{"formula": "HfSe2", "sg": "P-3m1", "case": "temperature: 600, bands: hse06, carriers: electrons, doping: 19", "xc": "r²SCAN's bands fitted to HSE06's (with spin-orbit coupling)", "bandgap of the input band structure (HSE06 with SOC) [eV]": 0.65}
{"formula": "CaZn2Te3", "sg": "Cc, #9", "xc": "r²SCAN's bands fitted to HSE06's (with spin-orbit coupling)", "bandgap of the input band structure (HSE06 with SOC) [eV]": 2.23}